Computed values

RbYS$_2$ (space group #194), +2.25% (10$\bar{1}$0) biaxial strain by DFT-r2SCAN (remark: without LO-TO splitting) -> highest Γ-point phonon frequency 308 cm^-1
Na2LiSb (space group P63/mmc) by DFT-PBEsol (remark: without LO-TO splitting) -> highest Γ-point phonon frequency 319 cm^-1